Computed values

Sn2S3Se, free-standing 2D crystal | PBE0@PBE (remark: doubtful) | electron affinity (EA): 4.58 eV
GePH6F, free-standing 2D crystal | PW91 (remark: doubtful) | electron affinity (EA): 2.14 eV
PbHgSe2, sheet | PBEsol+D3 (remark: doubtful) | electron affinity (EA): 5.08 eV
Al2BN3, free-standing 2D crystal | PBEsol | electron affinity (EA): 2.09 eV
Sn2GeS6, free-standing 2D crystal | HSE06 | electron affinity (EA): 5.18 eV
BSb, sheet, +2.4% biaxial strain in its plane | r2SCAN | electron affinity (EA): 4.26 eV
AuAlSe2, free-standing 2D crystal | PBE0@PBE (remark: doubtful) | electron affinity (EA): 4.09 eV
SnSb2S2Te2, free-standing 2D crystal, under an in-plane biaxial strain of +0.5% | HSE06@PBE (remark: doubtful) | electron affinity (EA): 4.15 eV
scandium(III) telluride, free-standing 2D crystal, +2% uniaxial strain along the shortest lattice vector | LDA | electron affinity (EA): 5.04 eV
Ti2GeO2, sheet | optB88-vdW | electron affinity (EA): 5.24 eV
NbWReS6, free-standing 2D crystal, uniaxially strained in-plane by +0.5%, normal to a shortest lattice vector | LDA | electron affinity (EA): 4.72 eV
TlGaTe2, sheet | revPBE (remark: doubtful) | electron affinity (EA): 3.85 eV
BiAsSe2Te, free-standing 2D crystal, under an in-plane biaxial strain of +2% | LDA (remark: doubtful) | electron affinity (EA): 5.55 eV
Al2SeS, free-standing 2D crystal, under an in-plane biaxial strain of +2% | PBE | electron affinity (EA): 3.94 eV
antimony triselenide, free-standing 2D crystal | PBEsol | electron affinity (EA): 4.92 eV
MoSeTe, sheet | PBEsol (remark: doubtful) | electron affinity (EA): 3.44 eV